First-principles data

H2O attack on the Si-P bond of SiF3-PH2 (P-doped Si cluster model) in aqueous solution, leading to its cleavage, 3 additional explicit water molecules, pure water, associative mechanism by r²SCAN-D4/SMD//B3LYP-D4 (remark: this method missed its lab check; in ωB97M-V/SMD it lies below a neighboring minimum, so is no barrier from that side) -> Gibbs energy of the second transition state relative to the separated reactants (H transfer, 25 °C) 0.5 kJ/mol
4H-SiC (P63mc, No. 186), Mg_{Si}-C_{i} pair, quasi-cubic Si site, spin moment 1 μB in charge state -1 and 0 μB in charge state -2 by HISS (remark: such values missed their lab check) -> relaxation energy (charge -1, from the geometry of charge -2) 0.59 eV, Huang Rhys factor (charge -1, from the geometry of charge -2) 7.5, effective phonon energy (charge -1, along the -1/-2 configuration coordinate) 74 meV, relaxation energy (charge -2, from the geometry of charge -1) 0.59 eV, Huang Rhys factor (charge -2, from the geometry of charge -1) 7.4, effective phonon energy (charge -2, along the -1/-2 configuration coordinate) 75 meV
β-Si3N4, Hf_{Si}-Vac_{N} pair, nitrogen site having 3 silicon neighbours, mean distance 1.73 Å, excess of spin-up over spin-down worth 1 μB at charge 0 and 0 μB at charge -1 by HISS -> mass-weighted displacement ΔQ between the charge states (0/-1) 1.65 amu^½ Å, largest displacement of an atom between the charge states (0/-1) 0.12 Å
monoclinic HfO2 (P21/c, No. 14), Sr_{Hf}-Li_{i} pair, spin magnetic moments of 1 and 0 μB in charge states 0 and -1, respectively, metastable in charge state -1 by DD-r²SCAN (remark: one charge is never the lowest (negative U)) -> mass-weighted displacement ΔQ between the charge states (0/-1) 4.60 amu^½ Å, largest displacement of an atom between the charge states (0/-1) 0.34 Å
gaseous SnMeI3, name: triiodo(methyl)tin by G0W0@ωB97X-D3(BJ)//ωB97X-D3(BJ) (remark: not checked against measurements) -> binding energy of occupied level 8 (counted from the highest, with levels of like energy grouped) 21.1 eV, binding energy of occupied level 9 (counted from the highest, with levels of like energy grouped) 22.1 eV, binding energy of occupied level 10 (counted from the highest, with levels of like energy grouped) 22.8 eV
SiHCl3 adsorbate on Si-terminated Mo3Si(110) bearing 8.9 Cl atoms nm⁻², simulation cell of 1.35 nm² in the surface plane by rev-vdW-DF2 -> longest Cl-Si bond length within the adsorbate 2.05 Å, Si-H bond length within the adsorbate 1.48 Å
SiIN(C(CH3)(NCH3))(CH3)* → SiN(C(CH3)(NCH3))(CH3)* + I* on the Co/Si-terminated CoSi2(110) surface by r²SCAN+rVV10//rev-vdW-DF2 (remark: not checked against measurements) -> reaction energy (each species adsorbed separately) -0.91 eV
bare Pt(111) slab, surface Pt atom (bonded to 9 Pt, and to O of the adsorbate; 0.1 Å above the adsorbate-free surface's top heavy atom) beside intact adsorbed HCOOH, at a coverage of 0.94/nm² by RPBE ΔSCF on r²SCAN+rVV10 geometries -> core-level Pt 4f7/2 binding energy (from the Fermi level, calibrated to one measured line) 71.02 eV, core-level Pt 4f7/2 binding-energy shift (relative to the substrate's own line) -0.05 eV
fluorine substituting for oxygen in amorphous indium gallium zinc oxide (In:Ga:Zn = 1:2:1), O site, d(Ga–O) = 1.82, 1.90 Å and d(In–O) = 2.20 Å in the defect-free cell by DFT-HSE06 (remark: a learned potential made the glass; not checked against measurements; one site in one model) -> Fermi level, counted upwards from the conduction band minimum, at which the ion takes two electrons and parts into a neutral O vacancy and a distant ion (charge +1) 0.43 eV
SiO2/Si(110) stack, added O atom (bonded to 2 Si at 1.61 to 1.62 Å with an angle of 160°; 7.9 Å into the Si from the interface) at interstitial O (charge 0; 7.9 Å into the Si from the interface) in a stack by HSE06 ΔSCF (remark: atoms' shifts narrowly missed their lab check; one small model of the interface; includes this model's interface dipole) -> core-level O 1s binding-energy shift (relative to the mean line inside the amorphous SiO2 without the defect) -1.70 eV
wurtzite AlN (P63mc, No. 186), Li_{Al}-S_{N} pair, charge +2, spin 3/2, about C3v symmetry, nucleus: Al with 4 N at 1.85 to 1.94 Å and 1 Li at 2.58 Å, 1.94 Å from the atom with the most spin, mean of 3 alike by PBEsol on HSE06 geometries (remark: the ground state is unsure; the isotropic part lacks core polarization) -> isotropic ²⁷Al hyperfine coupling a -6.51 MHz, axial ²⁷Al hyperfine coupling b (A∥ = a + 2b) 0.69 MHz
amorphous gallium zinc oxide with an atomic Ga:Zn ratio of 1:1, Ga atom (bonded to 4 O at 1.79 to 1.88 Å), quenched sample no. 7, free of defects by LAK on r²SCAN geometries (remark: such values missed their lab check; a learned potential made the glass) -> quadrupole coupling C_Q of ⁷¹Ga -18.5 MHz
atomic carbon occupying a subsurface interstice of silicon/titanium-terminated TiSi(210), axes b < c < a, 1.0 C atoms/nm², most stable site up to 2.15 Å deep by rev-vdW-DF2 (remark: a host atom moved far off its site) -> largest displacement of a host atom 1.24 Å, strain energy of the host lattice 1.57 eV
wz-AlN:Zn,Sn with 8.33% Zn and 8.33% Sn as percentages of all cation sites, σ = 0, Al40Zn4Sn4N48 SQS (one configuration), homogeneous P reversal, wurtzite → h-BN-like → inverted wurtzite by DFT (LDA) (remark: not checked against measurements) -> switching barrier 232.0 meV per formula unit, energy of the reversed state relative to the start, with the dopants left in place 2.9 meV per formula unit, spontaneous polarization (half the charge switched along c) 132.9 μC/cm²
amorphous In-Ga-Zn-O (In:Ga:Zn = 2:3:1), Zn atom (neighbours O at 1.97, 2.01, 2.02 and 2.24 Å; nearest metal Ga at 2.97 Å; 2.05 Å from the defect) at an O vacancy holding one H (charge 0; as H on metal; the missing O was bonded to 1 In, 2 Ga and 1 Zn; nearest metals Ga at 1.9 Å, Zn at 2.1 Å, Ga at 2.5 Å, In at 2.7 Å and Ga at 3.3 Å) by DFT-r2SCAN (remark: a learned potential made the glass; it may ionize in a larger cell; this form is never the stable one in HSE06) -> net s spin on the atom (in its PAW sphere) 0.033 electrons, net p spin on the atom (in its PAW sphere) 0.024 electrons, net d spin on the atom (in its PAW sphere) 0.005 electrons
α-quartz SiO2, Mg_{Si}-K_{i} pair, most stable configuration of each charge state by DD-r²SCAN (remark: not checked against measurements) -> transition level above valence band (0/-1) 4.05 eV
amorphous indium zinc oxide with an atomic In:Zn ratio of 5:1, H atom (neighbours In at 1.75 Å (which has 4 O), In at 2.21 Å (4 O); nearest O at 2.79 and 2.85 Å) at an O vacancy holding one H (charge -1; as H on metal; the missing O was bonded to 4 In; nearest metals In at 1.9 Å, In at 2.0 Å, In at 2.3 Å, In at 2.9 Å and Zn at 3.7 Å) by DFT-r2SCAN (remark: such values missed their lab check, which had only other elements; a learned potential made the glass; it may ionize in a larger cell; metals trap two of the electrons, and in HSE06 such forms are almost never as stable as charge +1) -> quadrupole coupling C_Q of ²H 0.053 MHz, field-gradient asymmetry η 0.29
one S atom on suspended monolayer hexagonal BN with a tetravacancy of one B and its three bonded neighbours by rev-vdW-DF2 on r²SCAN+rVV10 geometries (remark: r2SCAN+rVV10 missed the one such barrier measured; bonds of the sheet break open; only between two bound sites, not for getting free; leaving the opening costs more; partly strain, at r2SCAN+rVV10's lattice constant) -> barrier to pass through the sheet from where it lands 0.53 eV
bare θ-TaN(0001), ending in Ta, ordered monolayer of the thiol C4H10S (R-SH → RS* + ½ H2, R = butyl), 4.48 molecules per nm², 1 per cell by rev-vdW-DF2 (remark: this kind of calculation missed its lab check) -> monolayer thickness (from the uncoated surface's top atom to the molecules', not counting H) 5.7 Å
HfSiO4 (I41/amd), Pd on Si's site, in the growth that favours it most, with chemical potentials relative to the elements of -0.08 eV for Pd and -7.1 eV for Si by r²SCAN with HSE06 band edges (remark: not converged with the cell's size; not checked against measurements) -> formation energy with Fermi level in mid gap 3.21 eV
MgZn3Se4 (P-43m), Ca on Mg's site, an ordered alloy by DD-RSH-CAM -> only stable charge 0.00 e
amorphous indium zinc oxide with an atomic In:Zn ratio of 1:1, O atom (of those within 4 Å) whose 1s level changes most at interstitial H (charge -1) by HSE06 ΔSCF on r²SCAN geometries (remark: not checked against measurements; a learned potential made the glass; some sites may ionize in a larger cell; some sites aren't minima in HSE06; some sites include a lasting rearrangement of the glass; most sites probably have a lower form) -> scatter (1σ) of the core-level O 1s binding-energy shift (over 29 sites) 0.34 eV
amorphous indium gallium oxide with an atomic In:Ga ratio of 1:5, H atom (neighbours Ga at 1.54 Å (which has 3 O), Ga at 2.02 Å (3 O); nearest O at 2.39 and 2.56 Å) at an O vacancy holding one H (charge -1; as H on metal; the missing O was bonded to 1 In and 2 Ga; nearest metals Ga at 1.6 Å, Ga at 2.0 Å, In at 2.2 Å, Ga at 3.3 Å and Ga at 3.3 Å) by HSE06 on r²SCAN geometries (remark: such values missed their lab check, which had only other elements; a learned potential made the glass; metals trap two of the electrons, and in HSE06 such forms are almost never as stable as charge +1) -> quadrupole coupling C_Q of ²H 0.099 MHz, field-gradient asymmetry η 0.03
wurtzite GaN (P63mc, No. 186), Li_{Ga}-S_{N} pair, charge 0, spin 1/2, about Cs symmetry, nucleus: S with 3 Ga at 2.23 to 2.25 Å and 1 Li at 2.25 Å, part of the defect, 3.19 Å from the atom with the most spin by DFT-HSE06 (remark: the isotropic part lacks core polarization) -> principal ³³S hyperfine value (smallest in size) 7.55 MHz, principal ³³S hyperfine value (middle in size) 7.69 MHz, principal ³³S hyperfine value (largest in size) 18.1 MHz